Calculated properties

Crystal & Space group & System & Functional & Remark & Diffusion activation energy at the equilibrium vacancy concentration under Ni-rich conditions [eV] & Diffusion activation energy at the equilibrium vacancy concentration under Al-rich conditions [eV] \\
\hline
cubic AlNi & Pm-3m & In diffusing by the vacancy mechanism, from In_Ni plus V_Ni, ground-state pair has In moved to the Al sublattice, rich-limit chemical potentials from the elements or vanishing vacancy formation energy, competing compounds neglected & r²SCAN & this method missed its lab check; an upper bound; diffusion in real samples may be far faster & 3.39 & 2.33 \\